- tetragonal Ti₃VFe₄ (space group No. 123), (110) facet, 8.2 Å thick film: GGA-PBEsol calculated band gap 0.00 eV